First-principles data

When Al(Me-amd)(C2H5)2 on RhAl(110) terminated by both Al and Rh (Me-amd: N,N'-dimethylacetamidinate) is calculated with rev-vdW-DF2, the ΔZPE_ads is 0.01 eV, the Bader net charge Q_ads is -0.10 e, the work function shift on adsorption at 1 adsorbate per 1.77 nm² is -0.77 eV and the maximum harmonic vibrational wavenumber of the adsorbate is 3073 cm-1.
When the Σ3(11-1)/(-1-15)[1-10] asymmetric tilt GB in diamond cubic C is calculated with DFT-PBEsol (remark: from thin grains and few k-points, so it can be tenths of an eV off; the two grains' band edges are offset, which narrows the gap; a lower structure may exist; the boundary was relaxed in a higher electronic state), the highest occupied level relative to the bulk VBM is 0.21 eV and the lowest unoccupied level with respect to the bulk conduction band bottom is -2.87 eV.
We ran optB86b-vdW on r2SCAN geometries on Cu at the Ta position (CuTa) in Ta4N5 (space group I4/m) (element-rich limits at μ_i = μ_i(pure element) or where a vacancy formation energy reaches zero, other compounds neglected) (remark: not checked against measurements) and found that its heat of solution of bulk copper at the Ta-rich limit is 3.68 eV and its heat of solution of bulk copper at the N-rich limit is 1.13 eV.
When an O atom (bonded to 2 In, 1 Ga and 1 Zn; 3.47 Å from the defect) at an O vacancy holding two H (charge +2; as one H on metal and a hydroxyl; the missing O was bonded to 1 In, 1 Ga and 1 Zn; nearest metals Zn at 1.9 Å, Ga at 2.0 Å, In at 2.5 Å, Ga at 2.7 Å and Ga at 3.1 Å) in amorphous InGaZnO4 (a-InGaZnO4) is calculated with DFT-r2SCAN (remark: not checked against measurements; a learned potential made the glass; without the cell's charged background, about 0.2 eV higher per unit of positive charge; with the core hole its sign may differ), the initial-state O 1s core-level binding energy shift relative to the O average in the defect-free film is 0.50 eV and the initial-state O 1s core-level binding energy shift relative to the same atom in the defect-free structure is 0.13 eV.
When NH2OH-induced Si-O bond rupture in the Si(OH)2F-OSiH3 cluster model of SiO2 in aqueous media with the reagent's O as the donor atom (3 extra explicit H2O, [etchant] = 1 M, associative pathway) is calculated with ωB97M-V/SMD//B3LYP-D4 (remark: this method missed its lab check), the G(product complex) − G(separated reactants) at 25 °C is 18.7 kJ/mol.
We ran r2SCAN+rVV10 on H2O/Rh(111), clean surface (intact molecule, surface coverage 1.01 nm^-2) and found that its sum of the net atomic Bader charges over the adsorbate is 0.06 e and its adsorbate-induced work function change is -0.53 eV.
We ran DFT-r2SCAN on L12 ScGa3 (space group Pm-3m) (r2SCAN structure) and found that its average Fermi velocity is 9.47 ×10⁵ m/s.
We ran transition-state theory on CCSD(T)//PBE0-D3(BJ) on the gas-phase reaction CoHBr → Co + HBr (remark: not checked against measurements; the program warned about an electronic state) and found that its base-10 logarithm of the high-pressure limiting rate constant (in s⁻¹) at 200 °C is -12.3, its base-10 logarithm of the high-pressure limiting rate constant (in s⁻¹) at 300 °C is -7.8 and its base-10 logarithm of the high-pressure limiting rate constant (in s⁻¹) at 400 °C is -4.7.
When dissociative electron ionisation of an isolated CH3Cl molecule giving neutral CH3, Cl⁺ and 2 outgoing electrons is calculated with ωB97M-V//ωB97X-D3(BJ), the thermodynamic threshold energy at 0 K is 16.57 eV.
When LiNbO3 (space group R3c) (LiNbO3-type, uniaxial compression along [0001], other stress components relaxed) is calculated with DFT-PBEsol (remark: past the first instability in r2SCAN), the compressive load per unit instantaneous area at 18% axial shortening is 36.1 GPa, the compressive load per unit instantaneous area at 20% axial shortening is 39.8 GPa, the compressive load per unit instantaneous area at 22% axial shortening is 43.1 GPa, the compressive load per unit instantaneous area at 24% axial shortening is 46.1 GPa, the compressive load per unit instantaneous area at 26% axial shortening is 49.1 GPa and the compressive load per unit instantaneous area at 28% axial shortening is 51.6 GPa.
When a C atom (bonded to 3 H and N; one of 8 alike) of intact adsorbed Hf(NMe2)4 on uncovered (0001) face of ruthenium (coverage = 0.99/nm2) is calculated with PBEsol ΔSCF on r2SCAN+rVV10 geometries (remark: not checked against measurements), the work-function-corrected C 1s BE shift (adsorbate-free surface Φ added) relative to C bonded to 3 H and N in gas-phase TDMAHf is -0.27 eV.
When Mg on Al's site at the coherent twin boundary on (111) in Al (space group Fm-3m) is calculated with PBEsol on rescaled r2SCAN geometries (VASP) (remark: not checked against measurements), the segregation energy at the site closest to the fault plane (negative = bound) is 0.010 eV and the minimum segregation energy among sites near the fault, negative if attractive is -0.029 eV.
When the sublimation 1/2 Cu2(C15H28N3)2(s) → CuC15H28N3(g) (C15H28N3 has SMILES CN(C)C(=NC1CCCCC1)[N-]C1CCCCC1) (molecular crystal, space group P-1, 2 formula units per primitive cell) is calculated with r2SCAN+rVV10//rev-vdW-DF2 (remark: the same calculation in rev-vdW-DF2 missed its lab check on differences between like compounds), the magnitude of the static lattice energy (vibrations neglected) is 345.1 kJ/mol and the approximate solid-to-gas enthalpy change at 298 K (static energy change − 2RT) is 340.1 kJ/mol.
We ran DFT-r2SCAN on the Ti interstitial (Ti(i)) in ordered Ge0.25Si0.75 (space group P-4m2) (alloy with ordered site occupancies) (remark: the spin is unsure; a lower state may be missing) and found that its unpaired electron count at charge +2 is 2, its unpaired electron count at charge +1 is 3, its unpaired electron count at charge 0 is 2, its Ti local moment for q = +2 (PAW sphere) is 1.18 μB, its Ti local moment for q = +1 (PAW sphere) is 1.48 μB and its Ti local moment for q = 0 (PAW sphere) is 1.08 μB.
When a single gas-phase pair of neutral Sr and Xe atoms (lowest-energy state found, with respect to the isolated atoms) is calculated with scalar-relativistic PBE0 (remark: not checked against measurements), the energy relative to the separated atoms at R = 1.4 Å is 70.83 eV, the energy relative to the separated atoms at R = 1.5 Å is 52.24 eV, the energy relative to the separated atoms at R = 1.6 Å is 38.17 eV, the energy relative to the separated atoms at R = 1.8 Å is 20.42 eV, the energy relative to the separated atoms at R = 2 Å is 11.04 eV and the energy relative to the separated atoms at R = 2.2 Å is 5.999 eV.
We ran r2SCAN+rVV10 on rev-vdW-DF2 geometries on an ordered monolayer of the sulfonic acid C10H5F17O3S (R-SO3H → RSO3* + ½ H2, R = 1H,1H,2H,2H-perfluorodecyl) on clean W(110) single-crystal surface (coverage 2.83 molecules nm⁻², 1 per surface cell) (remark: not checked against measurements) and found that its monolayer formation energy per molecule from the uncoated substrate and the vapor (negative values favorable) is -3.37 eV and its φ (uncoated substrate) is 5.03 eV.
We ran DFT-HSE06 on Cr at the Hf position (CrHf) in ordered Hf0.5Zr0.5O2 (space group Cmmm) (remark: this method missed its lab check on levels) and found that its ZPL position for electron capture by a center of charge 0 is 4.09 eV, its Franck-Condon shift d_FC for capture of an electron by a center of charge 0 is 1.05 eV, its mean phonon energy of the q → q − 1 electron-capture transition with q = 0 is 81 meV, its lower bound on the HR factor for electron capture at charge 0 is 13.0, its classical ΔE_b for nonradiative electron capture at charge 0 is 2.21 eV and its PL band maximum ħω_max for radiative capture of a CBM electron in charge state 0 is 3.04 eV.
When the Σ33 (714)[11-2] symmetric tilt grain boundary in CsCl-type RuAl is calculated with DFT-r2SCAN, the closest Al-Al approach is 2.54 angstrom, the shortest aluminum-ruthenium distance is 2.36 angstrom and the closest Ru-Ru approach is 2.39 angstrom.
We ran HSE06-D3(BJ)//r2SCAN+rVV10 on the reaction O-Hf(C5H5)(NMe2)2* + iPrOH → O-Hf(C5H5)(NMe2)(OiPr)* + HNMe2 (co-reactant's ligand exchange; following O-H* + HfCp(NMe2)3 → O-Hf(C5H5)(NMe2)2* + HNMe2; the grafted Hf is bonded to one O of the surface) on α-cristobalite SiO2(101) with 4.9 single silanols per nm² (1.63 nm² cell) (remark: not checked against measurements) and found that its reactant adsorption energy (negative if bound) is -0.95 eV and its best-site reaction energy including product desorption, from separated reactants to separated products (best of the sites found) is -0.88 eV.
We ran r2SCAN molecular dynamics on a recoiling Si atom in Si (space group Fd-3m) (PKA coordinated by 4 Si, 144-atom supercell, 0 K, recoil direction [1 0.47 0.85], 16° from the direction to a bonded neighbor, impact parameter 0.7 Å with the Si atom 2.3 Å ahead, single trajectory, PKA energy 14.3 eV) and found that its recoil atom displacement after 37.02 fs is 1.34 angstrom, its recoil atom displacement after 54.63 fs is 1.53 angstrom and its recoil atom displacement after 86.34 fs is 1.70 angstrom.
When Fe at the Si position (FeSi) in MoSi2 (space group I4/mmm) is calculated with DFT-PBEsol, the Fe defect site moment along the supercell's total magnetic moment is 2.83 μB.
When a Ga atom (neighbours O at 1.86, 1.86, 1.89 and 1.89 Å; H at 2.07 Å; nearest metal In at 2.98 Å; 2.07 Å from the defect) at interstitial H (charge 0; as H on metal; nearest metals Ga at 2.1 Å, Ga at 2.1 Å, Ga at 2.6 Å, Ga at 3.0 Å and Ga at 3.1 Å) in amorphous In-Ga mixed oxide with a molar In-to-Ga ratio of 1:5 is calculated with DFT-r2SCAN (remark: a learned potential made the glass; this method's Ga and In couplings were 30 to 70% too small in two measured radicals; the isotropic part lacks core polarization; this form is never the stable one in HSE06), the ⁶⁹Ga isotropic HFC constant is -138 MHz, the gallium-69 principal hyperfine value of least magnitude is -128 MHz, the gallium-69 principal hyperfine parameter A of intermediate magnitude is -142 MHz and the largest-magnitude principal value of the ⁶⁹Ga hyperfine tensor is -144 MHz.
We ran a collision-limit estimate on CCSD(T)//PBE0-D3(BJ) on the gas-phase reaction GaH2(SMe) → GaH2 + SMe (remark: not checked against measurements) and found that its upper-limit estimate of log10(k_∞ / s⁻¹) at T = 200 °C is -20.8, its upper-limit estimate of log10(k_∞ / s⁻¹) at T = 300 °C is -14.1 and its upper-limit estimate of log10(k_∞ / s⁻¹) at T = 400 °C is -9.3.
When vacant O site near the boundary between non-crystalline Al2O3 and non-crystalline InGaZn4O7 (2.1 Å from interface 2 in a-Al2O3, coordinated by 3 Al) is calculated with DFT-HSE06 (remark: one site in one model; a nearby site is lower; a lower state of another sort isn't counted; not converged with the cell's size; a lower structure may be missing; this method missed its lab check), the effective correlation energy U (negative for negative-U behavior), charge state +1 is -1.39 eV.
When substitutional K on the Ti site in amorphous Ti42C17N41 (mean value over the sites sampled) is calculated with PBEsol on r2SCAN geometries (remark: not checked against measurements; a learned potential made the glass), the energy of substitution with K and Ti chemical potentials taken from the bulk elements is 5.51 eV.
When the elementary step Co(CH2CCH2)(CO)3* + * → Co(CH2CCH2)(CO)2* + CO* on Co(0001) is calculated with rev-vdW-DF2 (remark: this method missed its lab check), the E_a from the adsorbed reactant is 0.15 eV.
We ran LC-ωPBE-D3(BJ)/SMD//B3LYP-D4 on HF + SiH2(SiH3)2 → SiHF(SiH3)2 + H2 (in water) (1 M undissociated species in pure water, implicit solvent only) (remark: checked against only a few measurements; the continuum hydrates HF too weakly) and found that its reaction free energy at 25 °C is -67.9 kJ/mol.
When diffusion of the Si self-interstitial along the coincidence interface of tetragonal WSi2(110) with Ti-terminated TiN(111) (commensurate 4:9 interface supercell, rotated 0.2°, TiN strained 1.2%/0.4%) is calculated with RPBE (remark: the same calculation in r2SCAN missed its lab check; an idealized interface), the energy change on moving the defect from bulk WSi2 to the boundary (negative if energetically favourable) is -2.89 eV.
We ran optB88-vdW//r2SCAN+rVV10 on the reaction SiH3Me → SiH2Me* + H* (SiH3Me = methylsilane) on amorphous Al2O3 with 7.2 OH per nm² (1.11 nm² cell) (remark: not checked against measurements; one patch of a glass that a learned potential made; the slab has a lower form) and found that its energy change of reaction from isolated reactants to adsorbed products is 0.21 eV.
When aniline adsorbed on Ge(100)-(2×1), with one Cl on each dimer atom (intact molecule, surface coverage 0.78 nm^-2) is calculated with HSE06-D3//r2SCAN+rVV10 (remark: not checked against measurements), the energy of adsorption, negative when adsorption is favorable is -0.43 eV.
When Ni(cyclo[CCHCHCHCH]) adsorbed on Al/Ni-terminated NiAl(110) is calculated with rev-vdW-DF2, the Bader net charge Q_ads is -1.29 e, the work function shift on adsorption at 1 adsorbate per 0.94 nm² is -0.46 eV and the maximum harmonic vibrational wavenumber of the adsorbate is 3142 cm-1.
When gaseous Si(vinyl)Cl3⁻ (doublet, anion of: trichloro(vinyl)silane) is calculated with ωB97X-D3(BJ), the lowest Hirshfeld spin population on a single Cl atom is 0.05 and the most positive spin population of an individual chlorine atom from Hirshfeld analysis is 0.18.